CH3CH2I* dissociation to CH3CHI* + H* on Cl/Ru(0001) with 5.9 Cl atoms/nm², supercell area of 1.02 nm²
functional: harmonic transition-state theory on optB88-vdW//rev-vdW-DF2
remark: the same calculation in rev-vdW-DF2 missed its lab check on clean surfaces' barriers; the barrier may be too high, as the path starts above the reactants' lowest state; any barrier to entering the layer is left out
base-10 logarithm of the reaction probability per incident gas molecule at 300 °C, if not blocked by the layer: -1.8

TiN(001)/m-ZrO2(010)/TiN(001) stack with 5.5 extra O atoms per nm², N atom (bonded to 4 Ti at 1.99 to 2.19 Å; 3.6 Å from the defect's centre; in the electrode's outer plane) at interstitial O (2.5 Å into the monoclinic ZrO2(010) from the electrode's outer plane) in a stack
functional: r²SCAN
remark: one small model of the interface; includes a wider rearrangement of the stack; atoms move off their sites
net atomic charge of N from Bader analysis of the ground state: -1.59 e